Calculated properties

- SnGe5Se5Te (P3m1): OFR2 (remark: doubtful: it includes the strain energy of another functional's geometry) formation energy per atom -0.2 eV per atom
- BaCaAu2Ag2 (P-3m1): MS-B86bl formation energy per atom -0.5 eV per atom